Formula	Symmetry	Functional	Remark	E_f [eV atom⁻¹]
Ta4Rh5In	P4/mmm	MS0	doubtful: it includes the strain energy of another functional's geometry	-0.5